La6MgSn2S14 (P3, no. 143); DFT-r2SCAN (remark: signs depend on the cell's orientation); piezoelectric stress coefficient (e11) 0.01 C/m²; piezoelectric stress coefficient (e14) 0.01 C/m²; piezoelectric stress coefficient (e15) 0.10 C/m²; piezoelectric stress coefficient (e22) -0.03 C/m²; piezoelectric stress coefficient (e31) 0.43 C/m²; piezoelectric stress coefficient (e33) -1.31 C/m²
InGa2As3 (Cc, no. 9); r²SCAN+rVV10 and r²SCAN (remark: signs depend on the cell's orientation); piezoelectric stress coefficient (e31) -0.09 C/m²; piezoelectric stress coefficient (e32) -0.10 C/m²; piezoelectric stress coefficient (e33) 0.17 C/m²; piezoelectric stress coefficient (e35) 0.00 C/m²